Q: What does rev-vdW-DF2 give for the band of the antisymmetric deformation of CH3 bonded to N (mixed with the antisymmetric deformation of CH3 bonded to C; the lower in wavenumber of 2 such; one mode per cell) at the reacting site after the step Si-H* + Hf(NEtMe)4 → Si-NEtMe* + HfH(NEtMe)3 on H-terminated Si(100)-(2×1) (one H per dimer atom) (slab model with a cell area of 1.2 nm²) (remark: the product may have lower forms)?
A: The harmonic vibrational frequency is 1422 cm^-1.

Q: What does PBEsol give for the band of the Si-N stretch of NH2 bonded to Si (mixed with the motion of the slab's own bonds; 3 modes per cell) on (10-10) surface of β-Si3N4 bearing 4.5 NH2 and 4.5 NH per square nanometer (slab model with a cell area of 1.3 nm²) (remark: such values missed their lab check in r2SCAN+rVV10)?
A: The intensity-weighted centroid of the harmonic frequencies is 847 cm^-1.